Simulation summary

When Pd5Ag2Se (I4mm) is calculated with GGA-PBEsol, the heat of formation is -0.1 eV atom⁻¹.